DFT results

r2SCAN+U gives SrCaMnGaO5 (C2) a rms displacement along one axis at 0 K (Sr) of 0.039 Å, a rms displacement along one axis at 0 K (Ca) of 0.048 Å, a rms displacement along one axis at 0 K (Mn) of 0.038 Å, a rms displacement along one axis at 0 K (Ga) of 0.037 Å and a rms displacement along one axis at 0 K (O) of 0.058 Å.
r2SCAN+U predicts that GaV2O5 (C2/c) has a rms displacement along one axis at 0 K (Ga) of 0.036 Å, a rms displacement along one axis at 0 K (V) of 0.041 Å and a rms displacement along one axis at 0 K (O) of 0.058 Å.
r2SCAN+U predicts that SrCo3(P2O7)2 (P21/c) has a rms displacement along one axis at 0 K (Sr) of 0.043 Å, a rms displacement along one axis at 0 K (Co) of 0.042 Å, a rms displacement along one axis at 0 K (P) of 0.040 Å and a rms displacement along one axis at 0 K (O) of 0.057 Å.
r2SCAN+rVV10 gives Rb2MnCrS4 (Fddd) a rms displacement along one axis at 0 K (Rb) of 0.057 Å, a rms displacement along one axis at 0 K (Mn) of 0.053 Å, a rms displacement along one axis at 0 K (Cr) of 0.047 Å and a rms displacement along one axis at 0 K (S) of 0.061 Å.
r²SCAN gives NaLiSiF6 (P312) a rms displacement along one axis at 0 K (Na) of 0.066 Å, a rms displacement along one axis at 0 K (Li) of 0.087 Å, a rms displacement along one axis at 0 K (Si) of 0.046 Å and a rms displacement along one axis at 0 K (F) of 0.063 Å.
r²SCAN gives Hf5Ge4 (Pnma) a rms displacement along one axis at 0 K (Hf) of 0.030 Å and a rms displacement along one axis at 0 K (Ge) of 0.037 Å.
r²SCAN gives Ba2ScO3F (I4mm) a rms displacement along one axis at 0 K (Ba) of 0.036 Å, a rms displacement along one axis at 0 K (Sc) of 0.040 Å, a rms displacement along one axis at 0 K (O) of 0.063 Å and a rms displacement along one axis at 0 K (F) of 0.072 Å.
r2SCAN+rVV10 gives Mg2HgZn2Se5 (I-4m2) a rms displacement along one axis at 0 K (Mg) of 0.060 Å, a rms displacement along one axis at 0 K (Hg) of 0.047 Å, a rms displacement along one axis at 0 K (Zn) of 0.050 Å and a rms displacement along one axis at 0 K (Se) of 0.045 Å.
r2SCAN+U gives FeTiTaO6 (P42nm) a rms displacement along one axis at 0 K (Fe) of 0.040 Å, a rms displacement along one axis at 0 K (Ti) of 0.042 Å, a rms displacement along one axis at 0 K (Ta) of 0.030 Å and a rms displacement along one axis at 0 K (O) of 0.053 Å.
r2SCAN+U predicts that Na2UBr6 (P-3m1) has a rms displacement along one axis at 0 K (Na) of 0.081 Å, a rms displacement along one axis at 0 K (U) of 0.036 Å and a rms displacement along one axis at 0 K (Br) of 0.058 Å.
r²SCAN gives thenardite-type Cd2SiO4 a rms displacement along one axis at 0 K (Cd) of 0.038 Å, a rms displacement along one axis at 0 K (Si) of 0.041 Å and a rms displacement along one axis at 0 K (O) of 0.058 Å.
r2SCAN+U predicts that Mg5Ni3O8 (R-3m) has a rms displacement along one axis at 0 K (Mg) of 0.047 Å, a rms displacement along one axis at 0 K (Ni) of 0.037 Å and a rms displacement along one axis at 0 K (O) of 0.051 Å.
r²SCAN predicts that Ag2CdSiSe2S2 (Fmm2) has a rms displacement along one axis at 0 K (Ag) of 0.058 Å, a rms displacement along one axis at 0 K (Cd) of 0.049 Å, a rms displacement along one axis at 0 K (Si) of 0.049 Å, a rms displacement along one axis at 0 K (Se) of 0.047 Å and a rms displacement along one axis at 0 K (S) of 0.054 Å.
r2SCAN+U gives cubic perovskite KNiF3 a rms displacement along one axis at 0 K (K) of 0.058 Å, a rms displacement along one axis at 0 K (Ni) of 0.039 Å and a rms displacement along one axis at 0 K (F) of 0.065 Å.
r2SCAN+U predicts that CoSc2TiO6 (R3) has a rms displacement along one axis at 0 K (Co) of 0.041 Å, a rms displacement along one axis at 0 K (Sc) of 0.041 Å, a rms displacement along one axis at 0 K (Ti) of 0.038 Å and a rms displacement along one axis at 0 K (O) of 0.054 Å.
r²SCAN gives CaCo2P2 (I4/mmm) a rms displacement along one axis at 0 K (Ca) of 0.046 Å, a rms displacement along one axis at 0 K (Co) of 0.039 Å and a rms displacement along one axis at 0 K (P) of 0.045 Å.
r2SCAN+rVV10 gives MgAl2Se4 (R-3m) a rms displacement along one axis at 0 K (Mg) of 0.061 Å, a rms displacement along one axis at 0 K (Al) of 0.053 Å and a rms displacement along one axis at 0 K (Se) of 0.044 Å.
r²SCAN gives Hg2SnSiP4 (I-4) a rms displacement along one axis at 0 K (Hg) of 0.042 Å, a rms displacement along one axis at 0 K (Sn) of 0.038 Å, a rms displacement along one axis at 0 K (Si) of 0.049 Å and a rms displacement along one axis at 0 K (P) of 0.049 Å.
r²SCAN predicts that Ho2HfS5 (Pnma) has a rms displacement along one axis at 0 K (Ho) of 0.034 Å, a rms displacement along one axis at 0 K (Hf) of 0.031 Å and a rms displacement along one axis at 0 K (S) of 0.048 Å.
r²SCAN predicts that Ga4As3N (P-43m) has a rms displacement along one axis at 0 K (Ga) of 0.042 Å, a rms displacement along one axis at 0 K (As) of 0.039 Å and a rms displacement along one axis at 0 K (N) of 0.055 Å.
r²SCAN gives La3MnGaS7 (P63) a rms displacement along one axis at 0 K (La) of 0.038 Å, a rms displacement along one axis at 0 K (Mn) of 0.050 Å, a rms displacement along one axis at 0 K (Ga) of 0.043 Å and a rms displacement along one axis at 0 K (S) of 0.053 Å.
r²SCAN predicts that AgZnInF6 (P-31c) has a rms displacement along one axis at 0 K (Ag) of 0.048 Å, a rms displacement along one axis at 0 K (Zn) of 0.048 Å, a rms displacement along one axis at 0 K (In) of 0.041 Å and a rms displacement along one axis at 0 K (F) of 0.069 Å.
r2SCAN+U predicts that MnVO3 (P-1) has a rms displacement along one axis at 0 K (Mn) of 0.043 Å, a rms displacement along one axis at 0 K (V) of 0.038 Å and a rms displacement along one axis at 0 K (O) of 0.055 Å.
r²SCAN predicts that EuCdB5O10 (P21/c) has a rms displacement along one axis at 0 K (Eu) of 0.033 Å, a rms displacement along one axis at 0 K (Cd) of 0.037 Å, a rms displacement along one axis at 0 K (B) of 0.050 Å and a rms displacement along one axis at 0 K (O) of 0.053 Å.